{"compound": "B solute at the Σ5(310)[001] STGB in fcc Ir", "system": "1 solute atom per 0.94 nm²", "method": "RPBE", "remark": "the same calculation in r2SCAN missed its lab check", "ΔE_seg for the lowest-energy segregation site, bulk Ir interstitial reference (negative = attractive) [eV]": -1.60}